Calculated properties

crystal; space group; case; method; remark; result
Si–Si bond cleavage in the silicon cluster model SiH₃-SiH₃ by OH⁻ in aqueous solution; -; 1 further explicit water, etchant at 1 mol/L, associative path; ωB97M-V/SMD//B3LYP-D4; "this method missed its lab check; with so few waters the separated reactants lie too high, so the etchant seems too reactive"; "Gibbs free energy of the reactant complex relative to the separated reactants at 25 °C 26.5 kJ/mol; ΔG of TS1 for Si-O bond formation at 25 °C with respect to the separate reactants 35.1 kJ/mol; G(first intermediate, adduct) − G(separated reactants) at 25 °C 10.2 kJ/mol; G_rel of the second TS (Si–Si bond rupture, 25 °C, zero at the isolated reactants) 19.8 kJ/mol; G_rel of intermediate 2 after bond scission and attachment of a new group to the center (25 °C, reference: separated reactants) -9.0 kJ/mol; free energy of the third activated complex (H transfer) relative to the sum of the individual reactant free energies at 25 °C -4.6 kJ/mol"
parallel bilayer of Sb2Te3 in AbCaB AbCaB stacking; -; sites lettered from the bottom, anions in capitals; LDA; not checked against measurements; "valence-band maximum (VBM) vs. vacuum above the slab -4.845 eV; E_CBM w.r.t. the vacuum above the top surface -4.458 eV"
gas-phase dissociation SiMe3(iBu) → SiMe3 + iBu; -; -; CCSD(T)//ωB97X-D3(BJ); not checked against measurements; 0 K bond dissociation energy 3.81 eV
HfZrO4; Pc; La on Zr's site next to Ti on Hf's site, polar orthorhombic phase, Hf and Zr in alternate (001) planes, charge 0, spin 1/2, about C1 symmetry, nucleus: Ti with 7 O at 1.82 to 2.59 Å, part of the defect, 2.59 Å from the atom with the most spin; HSE06; "transition-metal guests' couplings missed their lab check; a lower, rearranged state exists"; "isotropic hyperfine parameter a for ⁴⁷Ti 2.17 MHz; axial component of the ⁴⁷Ti hyperfine tensor, (A∥ − a_iso)/2 0.28 MHz"
Ga vacancy with added 3 H near the interface of Al2O3 on As-terminated In0.5Ga0.5As(001); -; 5.4 Å into the In0.5Ga0.5As from interface 1, the upper As-terminated (001) face of In0.5Ga0.5As against Al2O3; HSE06; "one site in one model; the defect moves or rebonds away from this site; not checked against measurements"; "binding energy (positive if bound) relative to 3 separate atoms of interstitial H 9.1 Å into the In0.5Ga0.5As (Fermi level at the VBM of In0.5Ga0.5As) 2.57 eV; binding energy (positive if bound) relative to 3 separate atoms of interstitial H 9.1 Å into the In0.5Ga0.5As (Fermi level at mid-gap of In0.5Ga0.5As) 3.61 eV; binding energy (positive if bound) relative to 3 separate atoms of interstitial H 9.1 Å into the In0.5Ga0.5As (Fermi level at the CBM of In0.5Ga0.5As) 4.65 eV"
a-In–Ga–Zn–O with cation ratio In:Ga:Zn = 4:2:3; -; "O atom (neighbours Zn at 1.90 Å (which has 4 O), Zn at 1.95 Å (4 O), In at 2.20 Å (5 O), In at 2.32 Å (6 O); 2.52 Å from the defect) at an O vacancy with one H 3.4 Å away (charge -1; as H on metal; the missing O was bonded to 1 In, 1 Ga and 2 Zn; the metals nearest to the vacant site are In at 1.4 Å, In at 2.1 Å, In at 2.1 Å, Zn at 3.0 Å and Ga at 3.4 Å)"; HSE06 on r2SCAN geometries; "such values missed their lab check; a learned potential made the glass; metals trap two of the electrons, and in HSE06 such forms are almost never as stable as charge +1"; "C_Q(¹⁷O) -1.85 MHz; EFG asymmetry parameter η 0.22"
thermal ALD of TiSi2 on Si/Ti-terminated C54-TiSi2(131) (axes a < b < c) from Ti(CH3)Cl3, then SiH4, then H2; -; doses: 10 Pa for 2 s then 100 Pa for 10 s then 100 Pa for 10 s, with 5 s purges; a mean-field microkinetic model on RPBE//rev-vdW-DF2 (worse than guessing on published processes); "this model missed its lab check; growth from the precursor alone may be false; the model has no sink for the precursor's carbon, so any that stays limits growth; no sign that the precursor is stable; some by-products' volatility is assumed; saturation is unsure, as dense layers rebuild the surface"; T_max of the ALD window (temperature scan from 50 to 400 °C) 400 °C
dissociation step H₂(a) → 2 H(a) over Mo(110) with an adlayer of 12.5 CO per nm²; -; 1.12 nm² cell; rev-vdW-DF2; not checked against measurements; reaction energy for separately adsorbed reactants and products -0.95 eV
gaseous AlH2(NiPr2); -; name: (diisopropylamido)dihydridoaluminium; CCSD(T)//ωB97X-D3(BJ); not checked against measurements; first adiabatic ionization energy 7.70 eV
gaseous CoCl2(py); -; name: dichloro(pyridine)cobalt; G0W0@ωB97X-D3(BJ)//ωB97X-D3(BJ); not checked against measurements; "binding energy of the occupied level numbered 19 from the HOMO, degenerate sets counted once 12.9 eV; binding energy of the occupied level numbered 20 from the HOMO, degenerate sets counted once 13.4 eV; binding energy of the occupied level numbered 21 from the HOMO, degenerate sets counted once 13.9 eV; binding energy of the occupied level numbered 22 from the HOMO, degenerate sets counted once 14.1 eV; binding energy of the occupied level numbered 23 from the HOMO, degenerate sets counted once 14.1 eV; binding energy of the occupied level numbered 24 from the HOMO, degenerate sets counted once 14.5 eV"
gaseous SbCl3(thf); -; name: trichloro(tetrahydrofuran)antimony; G0W0@ωB97X-D3(BJ)//ωB97X-D3(BJ); not checked against measurements; "binding energy of the occupied level numbered 2 from the HOMO, degenerate sets counted once 10.8 eV; binding energy of the occupied level numbered 3 from the HOMO, degenerate sets counted once 11.1 eV; binding energy of the occupied level numbered 4 from the HOMO, degenerate sets counted once 11.4 eV; binding energy of the occupied level numbered 5 from the HOMO, degenerate sets counted once 11.9 eV; binding energy of the occupied level numbered 6 from the HOMO, degenerate sets counted once 12.4 eV; binding energy of the occupied level numbered 7 from the HOMO, degenerate sets counted once 12.4 eV"
a-InGaZnO₄ with 6.9 surface OH sites per nm²; -; "band of the symmetric Si-Cl stretch of Cl bonded to Si (mixed with the Si-Si stretch of Si bonded to three Cl and Si; the highest in wavenumber of 3 such; one mode per cell) at the reacting site after the step O-H* + Si2Cl6 → O-Si(SiCl3)Cl2* + HCl (SiCl3 = trichlorosilyl), 1.2 nm² cell"; PBEsol; "not checked against measurements; one small patch, and a learned potential made the glass; the product may have lower forms"; IIR per cell (E ⊥ surface) 1.0 km/mol
AlH(CH₃)₂* → AlH(CH₃)* + CH₃* on the (110) face of NiAl, Al/Ni-terminated, with 1.2 iPr-amd nm⁻² preadsorbed; -; 1.64 nm² cell, iPr-amd: N,N'-diisopropylacetamidinate; optB88-vdW//rev-vdW-DF2; the same calculation in rev-vdW-DF2 missed its lab check on clean surfaces' barriers; "ETS − EIS, with the adsorbed reactant as initial state 0.50 eV; reverse barrier height, Eb,rev, from products at infinite separation on the surface 0.14 eV; saddle-point energy with respect to the gaseous reactant -1.26 eV"
amorphous Ga-Zn oxide (Ga:Zn = 5:1); -; "Zn atom (bonded to 5 O; to 4 O without the defect; 2.67 Å from the defect) at interstitial H (charge -1; as a hydroxyl; nearest metals Ga at 2.3 Å, Ga at 2.5 Å, Ga at 2.6 Å, Zn at 2.7 Å and Ga at 2.9 Å)"; LAK on r2SCAN geometries; "such values missed their lab check; a learned potential made the glass; metals trap two of the electrons"; ⁶⁷Zn NMR quadrupolar coupling parameter C_Q 21.7 MHz
(110)-oriented GaAs whose outermost Ga atoms each carry one OH and whose outermost As atoms each carry one H; -; "C atom (in C2H6In; bonded to 3 H and In; one of 2 alike) of the adsorbed product of the step O-H* + InMe3 → O-InMe2* + CH4, coverage 0.74 per nm²"; r2SCAN ΔSCF on r2SCAN+rVV10 geometries; "not checked against measurements; the surface is metastable, as it has a lower form; the product may have lower forms"; "C 1s core-electron binding energy shift (ΔCEBE) from C attached to 3 H and one In in gaseous Me3In -1.13 eV; initial-state C 1s binding energy shift vs. C bonded to 3 H and In in gas-phase InMe3 0.13 eV; final-state (screening) part of the C 1s shift relative to C bonded to 3 H and In in gaseous InMe3 -1.26 eV"
3C-SiC; F-43m; N on C's site next to interstitial H, 3C polytype, charge 0, C2v symmetry, local vibrational mode: the 3rd highest of 4; RPBE at r2SCAN's lattice; -; harm. freq. 1341 cm-1
RhAl; Pm-3m; Zn on Al's site, rich limits set by the pure elements or spontaneous vacancies, ignoring other compounds; RPBE on r2SCAN geometries; not checked against measurements; "dissolution energy of Zn from bulk Zn (Rh-rich) -1.06 eV; dissolution energy of Zn from bulk Zn (Al-rich) 0.52 eV"
CoAl; Pm-3m; randomly placed Co atoms on Al sites, 2.8 per 100 lattice sites, or 6% of the Al sites, begun with parallel moments, atoms at rest, averaged over directions; PBEsol + Kubo-Greenwood; the extrapolation to zero broadening is over 20% unsure; "spin-up residual resistivity (spin parallel to the initial moments) 82 micro-ohm cm; spin-down residual resistivity (spin antiparallel to the initial moments) 330 micro-ohm cm"
a-SiO_x with x = 1.75 (simulation cell: Si₄₀O₇₀); -; one N2 molecule, at one cell's lowest site, centred 3.05 Å from the nearest atom of the undisturbed glass, closest contact N to O 3.08 Å, at rest; r2SCAN+rVV10; the glass is a bond-switching model; "largest harmonic wavenumber of the guest species with the host immobilized 2490 cm-1; 2nd highest guest harmonic frequency in the frozen-host approximation 110 cm-1; 3rd highest guest harmonic frequency in the frozen-host approximation 100 cm-1; 4th highest harmonic eigenfrequency of the guest with the glass immobilised 90 cm-1; 5th highest harmonic eigenfrequency of the guest with the glass immobilised 50 cm-1"
HfC; Fm-3m; Al migration by the vacancy mechanism, on C's site, paired with a vacancy of C, rich limits set by the pure elements or spontaneous vacancies, ignoring other compounds; r²SCAN; "this method missed its lab check; diffusion in real samples may be far faster"; "Q with thermal equilibrium vacancies (Hf-rich limit) 2.92 eV; Q with thermal equilibrium vacancies (C-rich limit) 4.37 eV"
cleavage of one Cl atom from adsorbed SiClN(CH₃)₂ to form SiN(CH₃)₂* and Cl* on the Sc/Si termination of ScSi(010) (axes chosen so that c < a < b); -; -; optB88-vdW//rev-vdW-DF2; not checked against measurements; reaction energy for separately adsorbed reactants and products -1.60 eV
first saddle point along the reaction coordinate for Si–N cleavage by H₂PO₄⁻ in water (SiCN modeled as a Si(CH₃)(NH₂)₂-NHSiH₃ cluster); -; "3 further explicit waters, etchant at 1 mol/L, associative path; at this point: Si-O forms"; ωB97M-V/SMD//B3LYP-D4; -; "Wiberg bond order (WBO) of the silicon–nitrogen bond to the leaving group 0.80; IAO partial charge of the central Si 1.64 e; leaving N atom charge (IAO) -1.17 e; Si-O WBO (bond being formed) 0.23"
monoclinic CoGe; C2/m; -; HSE06; "not checked against measurements; this method has a lower state, which isn't used"; "product of resistivity and mean free path along the a axis, (ρλ)_xx, constant-λ model 43.6 ×10⁻¹⁶ Ω m²; ρ·λ figure of merit along b (yy, constant mean free path) 6.00 ×10⁻¹⁶ Ω m²; zz component of resistivity times mean free path, constant-mean-free-path approximation 17.9 ×10⁻¹⁶ Ω m²; ρ·λ figure of merit, xz component (constant mean free path) 0.869 ×10⁻¹⁶ Ω m²; ρλ averaged over directions at constant λ 12.2 ×10⁻¹⁶ Ω m²"
normal Si-O bond near the interface of a-Al₂O₃ on a-SiO₂; -; 0.4 Å into the amorphous Al2O3 from interface 1, total charge 0, reaction: Si-O + HF → Si-F + H-O; r²SCAN; "one path at one site in one model; an end point may not be fully relaxed; not checked against measurements"; "EIS relative to neutral site + HF(g) -0.45 eV; ETS relative to neutral site + HF(g) 1.49 eV; final-state energy on the reaction path, measured from the unreacted neutral site and isolated HF 0.70 eV"
monoclinic HfO2(001) on amorphous SiO2; -; "O vacancy (charge 0; 1.9 Å into the amorphous SiO2 from the interface; nearest its centre are Si at 1.4 Å, Si at 1.4 Å and O at 2.4 Å) in a stack"; PBEsol on HSE06 geometries; "atoms' shifts narrowly missed their lab check; one small model of the interface"; "defect-induced ΔEB(Si 2p) (initial state, one atom 1.4 Å from the defect center, lower of 2 distinct values there) -0.11 eV; defect-induced initial-state Si 2p binding-energy shift for one atom 1.4 Å from the defect center (higher-valued of 2 site types at that distance) -0.03 eV; defect-induced ΔEB(O 1s) (initial state, one atom 2.4 Å from the defect center, lower of 2 distinct values there) -0.07 eV; defect-induced initial-state O 1s binding-energy shift averaged over 2 atoms 2.4 Å from the defect center (higher-valued of 2 site types at that distance) 0.16 eV; defect-induced O 1s core-level binding-energy shift without final-state effects, for an individual atom 2.5 Å from the defect centre 0.04 eV; defect-induced O 1s core-level binding-energy shift without final-state effects, for an individual atom 2.7 Å from the defect centre -0.07 eV"
a-In–Ga–Zn–O with cation ratio In:Ga:Zn = 3:2:1; -; "In atom (bonded to 6 O; 2.82 Å from the defect) at interstitial H (charge -1; as H on metal; nearest metals In at 1.9 Å, In at 2.2 Å, In at 2.7 Å, In at 2.8 Å and Ga at 2.9 Å)"; HSE06 on r2SCAN geometries; "such values missed their lab check, which had only other elements; a learned potential made the glass; usually not the lowest form at this charge"; C_Q(¹¹⁵In) 212 MHz
pristine Al(111) after an uptake of 3.6 Cl atoms nm⁻²; -; recoil ejection of AlCl from the surface, kick along the outward normal to the group fragment of 1 Al and 1 Cl as a whole with ligands that it shared with its neighbours, which has 8 Al-Al and 1 Cl-Al bonds to the surface and whose Al lies 3.55 Å below the highest atom, 0.83 nm² cell at 0 K; r2SCAN+rVV10 on r2SCAN geometries; the same calculation in r2SCAN missed its lab check on differences between elements' cohesive energies; frozen-atom removal energy (to take neutral fragment of 1 Al and 1 Cl far away with every atom frozen) 3.87 eV
a-In–Ga–Zn–O with cation ratio In:Ga:Zn = 3:1:1; -; "In atom (bonded to 6 O; 3.50 Å from the defect) at an O vacancy (charge 0; the missing O was bonded to 1 In and 2 Ga; nearest metals In at 1.4 Å, Ga at 1.8 Å, Ga at 2.3 Å, In at 3.5 Å and In at 3.5 Å)"; r²SCAN; "such values missed their lab check, which had only other elements; a learned potential made the glass; it may ionize in a larger cell"; "C_Q(¹¹⁵In) -242 MHz; EFG asymmetry parameter η 0.88"
cubic Y₂O₃; -; Bi dopant on an Y site (Bi_Y), on the Y site with 6 O neighbours at a mean 2.28 Å, net spin 0 μB at charge 0 and 1 μB at charge -1; r²SCAN; "one charge is never the lowest (negative U); such values missed their lab check"; "E_rel (q = 0, from the q = -1 geometry) 1.26 eV; Huang–Rhys factor S for relaxation in charge state 0 from the geometry of charge state -1 52; effective harmonic phonon energy of the q = 0 potential energy curve in the 0/-1 configuration coordinate diagram 20 meV; E_rel (q = -1, from the q = 0 geometry) 1.04 eV; Huang–Rhys factor S for relaxation in charge state -1 from the geometry of charge state 0 45; effective harmonic phonon energy of the q = -1 potential energy curve in the 0/-1 configuration coordinate diagram 18 meV"
an N dangling bond (backed by two Al and one Ga) with added F near the interface of SiO2 on the polar faces of Al0.25Ga0.75N; -; 1.0 Å into the Al0.25Ga0.75N from interface 2, the N face, (000-1), of Al0.25Ga0.75N against SiO2; HSE06; "one site in one model; the site was built around H, so may be tight; a lower structure may be missing; not checked against measurements"; "fluorine binding energy relative to the interstitial 4.8 Å inside Al₀.₂₅Ga₀.₇₅N, with the Fermi level at the valence band maximum of Al₀.₂₅Ga₀.₇₅N (positive if bound) 2.92 eV; binding energy (positive if bound) relative to interstitial F 4.8 Å into the Al₀.₂₅Ga₀.₇₅N, Fermi level at mid-gap of Al₀.₂₅Ga₀.₇₅N 0.99 eV"
monoclinic HfO2; P21/c; Mg on Hf's site, charge +1, 1 unpaired electron, no free-carrier scattering, 1e20 defects/cm³, averaged over directions; r2SCAN + T-matrix and Boltzmann transport; "this method missed its lab check on dopants that give free carriers; the defect's scattering is probably a little low; leaves out scattering by the defect's spin or reorientation; the host's anharmonic force constants fit less well than usual; rough, as a distortion around the defect is nearly unstable"; "phonon heat conductivity at a temperature of 200 K 11.6 W m⁻¹ K⁻¹; phonon heat conductivity at a temperature of 400 K 6.97 W m⁻¹ K⁻¹; phonon heat conductivity at a temperature of 600 K 5.14 W m⁻¹ K⁻¹"
clean Cu(111); -; "O atom (bonded to C and Si, and to Cu of the surface; one of 2 alike) of intact adsorbed SiMe2(OMe)2, coverage 1.14 per nm²"; r2SCAN ΔSCF on r2SCAN+rVV10 geometries; "not checked against measurements; the hole is probably overscreened in this small cell"; "core-level O 1s binding-energy shift (relative to O bonded to C and Si in gaseous SiMe2(OMe)2, after adding the adsorbate-free surface's work function) -0.01 eV; final-state (screening) part of the O 1s shift (relative to O bonded to C and Si in gaseous SiMe2(OMe)2, after adding the adsorbate-free surface's work function) -2.24 eV"